DFT results

| Compound | Space group | Case | measured | Method | Remark | Result |
|---|---|---|---|---|---|---|
| Sc3AuO6 | P-1 | - | - | DFT-r2SCAN | - | CBM effective mass 1.72 mₑ |
| Mo5V3 | Cmmm | - | - | PBEsol+DMFT | - | largest screened d-shell local moment in the paramagnetic phase 0.107 μ_B; largest instantaneous d-shell moment m_inst 1.815 μ_B; quasiparticle mass enhancement 1.148 |
| Sn2Cd3S2Se3 | R3m | - | - | DFT-PBEsol | - | cell volume per atom 22.8 Å³ per atom |
| InB3SbAs3 | P1 | - | - | DFT-r2SCAN | - | Hill shear modulus 67.05 GPa; isotropic Young's modulus in the Voigt–Reuss–Hill (VRH) scheme 162.8 GPa; Hill-averaged Poisson ratio 0.214; empirically estimated Vickers hardness 10.12 GPa; v_L (polycrystal) 5.707 km/s; polycrystalline shear wave velocity 3.442 km/s |
| Os2Sb2TeS | P-1 | -1.2% uniaxial strain along [010] | - | DFT-r2SCAN | - | hole effective mass (harmonic mean over directions) 0.628 mₑ; energy difference ΔE with respect to the unstrained lattice 2.099 meV per atom; uniaxial tensile stress (negative in compression) -2.697 GPa |
| 36H-silicon carbide | P3m1 | +3% uniaxial strain along [0001] | unstrained SiC (phase not stated): electron mass = 0.6 m_e (mean value) | DFT-PBEsol | - | CBM effective mass 0.55 mₑ |
| CoNi2Hg | P4/mmm | on the lattice of CoNi2Zn | - | PET-OMat-S (machine-learned potential) | - | bulk modulus 311 GPa |
| Zr2S2SeTe | Pm | - | - | r2SCAN+rVV10 | doubtful | hole effective mass (harmonic mean over directions) 0.418 mₑ |
| Ti4NO | I4_1md | - | - | PET-OMat-S (machine-learned potential) | without LO-TO splitting | maximum zone-center phonon frequency (no LO-TO splitting) 601 cm^-1 |
| C6H3I2NSe3 | P-1 | -1.5% uniaxial strain along [010] | - | optPBE-vdW | - | calculated smallest direct gap 0.478 eV |
| Ta2Ag9Ni | P4/mmm | - | - | DFT (LDA) | doubtful: a missing or small moment may come from starting with too little spin, or none | highest spin moment of any atom 0.001 μ_B |
| In5N2PAs2 | R3m | - | - | DFT-HSE06 | doubtful: it includes the strain energy of another functional's geometry | formation enthalpy 0.03 eV atom⁻¹ |